DFT results

At the r2SCAN meta-GGA level, Li2HfO3 (lithium hafnate) (C2/m) shows a bulk modulus of 100 GPa.
At the r2SCAN+rVV10 level, Cs3Ga2SiAsTe5 (P-1) shows a bulk modulus of 14 GPa.
According to r2SCAN meta-GGA, KNiGa4Ge2 (P4/mmm) has a bulk modulus of 64 GPa.
According to r2SCAN meta-GGA, Co4GaAl3 (Im-3m) has a bulk modulus of 177 GPa.
At the r2SCAN meta-GGA level, Mo3Ni20B6 (Fm-3m) shows a bulk modulus of 267 GPa.
According to r2SCAN+U, betaII-lithium iron silicate has a bulk modulus of 98 GPa.
At the r2SCAN meta-GGA level, NaBaScMoO6 (F-43m) shows a bulk modulus of 153 GPa.
According to r2SCAN meta-GGA, BaPdSi (P213) has a bulk modulus of 68 GPa.